Simulation summary

[HSE06] W3Pt in #223 (remark: doubtful: it includes the strain energy of another functional's geometry): formation energy = 0.06 eV/atom